Simulation summary

## TaSe2, Y substituting for Ta in a sheet, 8.33% Y
DFT-PBE results
thickness d from the bottommost to the topmost atom: 3.484 Å
average distance from the dopant site to its 6 nearest neighbors: 2.826 Å
change in the in-plane area per atom: 2.352 %

## MoSSe, As on the S site in a sheet, As doping level: 25%
DFT-PBEsol results
thickness d from the bottommost to the topmost atom: 3.494 Å
average distance from the dopant site to its 3 nearest neighbors: 2.576 Å
change in the in-plane area per atom: 0.390 %

## TiSSe, Br on the Se site in a sheet, Br doping level: 14.3%
DFT-PBEsol results
thickness d from the bottommost to the topmost atom: 3.006 Å
average distance from the dopant site to its 3 nearest neighbors: 2.676 Å
change in the in-plane area per atom: 0.945 %

## H2CdO2 [P-3m1], free-standing 2D crystal, 3-layer
r2SCAN+D3(BJ) results
thickness d from the bottommost to the topmost atom: 13.34 Å
average layer-to-layer distance: 4.592 Å